First-principles data

C10H22PPt [P-1, no. 2] / r²SCAN+rVV10 / hole effective mass mh* at 11° from the (001) normal 23 m_0
Gd5As2O10F [P1] / r2SCAN / effective mass of holes in a direction inclined at 13° to [1−1−1] 4.3 m_0 / effective mass of holes in a direction inclined at 13° to [111] 8.0 m_0
Mn3Cr2Sb(PO4)6 [P1, no. 1] / r²SCAN+U / mh at 4° to [100] 5.0 m_0 / effective mass of holes in a direction inclined at 4° to [01−1] 14 m_0
MgMn4O4F6 [P1] / r²SCAN+U / mh at 19° to [100] 10 m_0 / hole effective mass mh* at 19° from the (001) normal 17 m_0 / mh* (21° from b*) 27 m_0
Sr2TiO4 [P21/c] / r2SCAN / hole effective mass at 29° from the a* axis 4.1 m_0 / hole effective mass along [010] 4.2 m_0 / hole mass 29° off the c-axis 41 m_0
CrVO3 [P1] / r²SCAN+U / mh* (∥ a) 10 m_0
NaNi(SO4)F·2H2O [P21/m] / r²SCAN+U / hole effective mass along [010] 4.7 m_0 / hole mass 2° off the c-axis 5.0 m_0 / hole effective mass at 2° from the a* axis 32 m_0
Ag3TaF8 [C222, no. 21] / r²SCAN+rVV10 / mh* (∥ a) 3.1 m_0 / m*h,∥c 11 m_0
Ba2SrRe2N6 [C2/m] / r2SCAN / hole effective mass along [010] 1.1 m_0 / mh* (∥ a) 7.6 m_0 / effective hole mass along the ab-plane normal 18 m_0
MgMnV4O12 [C2, no. 5] / r²SCAN+U / mh* along [10−1] 11 m_0 / hole effective mass along [010] 17 m_0 / hole effective mass mh* at 24° from the (001) normal 32 m_0
KLa5S8 [I-4] / r2SCAN / mh (∥ ab) 0.98 m_0 / m*h,∥c 12 m_0
Na2Cu2NpSe4 [C2/m, no. 12] / r2SCAN / hole effective mass along [010] 0.36 m_0 / effective mass of holes in a direction inclined at 2° to [10−1] 5.8 m_0 / hole effective mass mh* at 24° from the (001) normal 13 m_0
VF3 [P2_1/c, no. 14] / r²SCAN+U / hole effective mass along [010] 5.8 m_0 / mh at 19° to [100] 8.4 m_0 / hole effective mass mh* at 19° from the (001) normal 26 m_0
Ho3(SeO3)4F [P6_3mc, no. 186] / r2SCAN / mh (∥ ab) 2.1 m_0 / m*h,∥c 3.8 m_0
SrCu2F11 [I4/mcm, no. 140] / r2SCAN / mh (∥ ab) 3.4 m_0
Bi2FeTiO6 [C2/c] / r²SCAN+U / hole effective mass along [010] 9.5 m_0 / mh at 6° to [100] 43 m_0